Computed values

When the reaction Ru(acac)3* → Ru(CH3C(O)CHC(CH2)O)(acac)2* + H* on Ru(10-15) precovered with 4.1 CH3 per nm² (1.69 nm² cell, acac: acetylacetonate) is calculated with harmonic transition-state theory on optB88-vdW//rev-vdW-DF2 (remark: the same calculation in rev-vdW-DF2 missed its lab check on clean surfaces' barriers; any barrier to entering the layer is left out; may be too fast, as any rise to the separated fragments isn't counted), the log10 γ (reaction probability per gas-phase collision with the surface, no blocking by the layer, 300 °C) is 0.0. When the reaction Zn(C2H5)2* → Zn(C2H5)* + C2H5* on Mo(110) precovered with 5.3 Br per nm² (1.12 nm² cell) is calculated with harmonic transition-state theory on RPBE//rev-vdW-DF2 (remark: the layer rearranges into a higher form than its reference, and a lower one may exist; may be too fast, as any rise to the separated fragments isn't counted), the log10 γ (reaction probability per gas-phase collision with the surface, no blocking by the layer, 300 °C) is -9.9.